| crystal | symmetry | case | functional | surface energy [J/m²] |
|---|---|---|---|---|
| orthorhombic Hf₄ZnN₂ (023) surface | No. 63 | - | r2SCAN meta-GGA | 2.14 |
| monoclinic Cs₂TeSe₃ (101) surface | No. 14 | - | r²SCAN+rVV10 | 0.20 |
| tetragonal MnBe₃ (100) surface | No. 123 | - | r2SCAN meta-GGA | 2.65 |
| triclinic V₁₃Re₂ (111) surface | No. 2 | - | r2SCAN meta-GGA | 2.95 |
| orthorhombic MgSiSbP (001) surface | No. 24 | - | r2SCAN meta-GGA | 0.67 |
| hexagonal DyZn₅ (112̄1) surface | No. 191 | - | r2SCAN meta-GGA | 1.26 |
| tetragonal Ti₃Si (130) surface | No. 86 | - | DFT (PBEsol) | 2.23 |
| rhombohedral Sc₂Cu₁₇ (011̄1) surface | No. 166 | - | r2SCAN meta-GGA | 1.55 |
| trigonal CaBeO₂ (011̄2) surface | No. 152 | - | r2SCAN meta-GGA | 1.36 |
| tetragonal LiMn₂Ni₉ (100) surface | No. 123 | - | r2SCAN meta-GGA | 2.26 |
| Sr(IO3)2·H2O | P21/c | (210) surface | r2SCAN meta-GGA | 0.41 |
| Hf3GeO8 | I-42m | (110) surface | r2SCAN meta-GGA | 1.65 |